First-principles data

MnAl6 (space group Cmcm) by WC => DOS near EF (about ±0.4 eV) 0.338 states/eV per atom
WAlO4 (space group Cmmm) by SCAN (remark: doubtful: the average over energy may be far from the value at the Fermi level itself, and can even change the other way) => DOS near EF (about ±0.4 eV) 0.165 states/eV per atom
La4B2O2N3 (space group Cm) by TPSS => DOS near EF (about ±0.4 eV) 0.284 states/eV per atom
Ti5Se4 (space group I4/m), bromine-on-selenium substitution, 1 out of 12 by DFT (PBEsol) => DOS near EF (about ±0.4 eV) 0.709 states/eV per atom
V5GaGe2 (space group C2/c), neutral germanium-on-vanadium antisite defect (6-fold site), 32-atom simulation cell by HISS => DOS near EF (about ±0.4 eV) 0.478 states/eV per atom
Ti5Ga2N3 (space group R-3m) by LAK => DOS near EF (about ±0.4 eV) 0.441 states/eV per atom
Y4RuIr2 (space group R-3m) by vdW-DF => DOS near EF (about ±0.4 eV) 0.533 states/eV per atom
TaW2S6 (space group Cm), phosphorus-on-sulfur substitution (site 1 of 6), 1 out of 30 by rVV10 (remark: doubtful: the average over energy may be far from the value at the Fermi level itself, and can even change the other way) => DOS near EF (about ±0.4 eV) 0.358 states/eV per atom